Simulation summary

At the DFT-LDA level, LiNbS2 [P3m1] (remark: doubtful: it includes the strain energy of another functional's geometry) shows a heat of formation of -1.3 eV/atom.